indium aluminum phosphide InAlP2 in P3m1, neutral Al vacancy (site 1 of 2), simulation box of 32 atoms | PBE+D4 (remark: doubtful: the moment doesn't fit the electron count, so bands are partly filled on this k-mesh) | net spin moment of the cell 1.556 μB | largest spin moment on one atom 0.222 μB
Cd3S2Se in P3m1, neutral Cd vacancy (next to 3 S and 1 Se), 24-atom cell | WC (remark: doubtful: the moment doesn't fit the electron count, so bands are partly filled on this k-mesh) | net spin moment of the cell 0.546 μB | largest spin moment on one atom 0.060 μB
matteuccite (NaH3SO5), N-for-O substitution (site 5 of 5), dopant: N, 10% | WC | net spin moment of the cell 1 μB | largest spin moment on one atom 0.826 μB
vacancy-ordered double perovskite Rb2PtCl6 in Fm-3m, neutral Rb vacancy, 36-atom cell | GGA-PBE (remark: doubtful) | net spin moment of the cell 0.999 μB
magnesium zinc tin oxide MgZnSn4O10 in Amm2, In-for-Sn substitution (site 1 of 2), on 1 of 12 sublattice sites | HSE (remark: doubtful) | net spin moment of the cell 1 μB
GeSi2O6 in C2, N-for-O substitution (site 2 of 3), dopant: N, 16.7% | GGA-PBE | net spin moment of the cell 1 μB | largest spin moment on one atom 0.304 μB
Ga4SeS3 in Pm, neutral Ga vacancy (site 4 of 4), simulation box of 32 atoms | PBE+D3(BJ) (remark: doubtful) | net spin moment of the cell 0.007 μB | largest spin moment on one atom 0.001 μB
ScInSi2O7 in C2, neutral In interstitial, 33-atom cell | DFT-LDA | net spin moment of the cell 0.999 μB | largest spin moment on one atom 0.264 μB